{"compound": "CdZn₅S₅Se", "space_group": "R3", "system": "neutral interstitial oxygen atom (Oᵢ), 24 atoms per supercell, pure elements as reference", "method": "r2SCAN meta-GGA", "formation energy E_f [eV]": 0.0}
{"compound": "Zn₂In₃ (100)", "space_group": "P4/mbm", "system": "film 14.4 angstroms in thickness", "method": "r2SCAN meta-GGA", "surface energy [J m-2]": 0.5}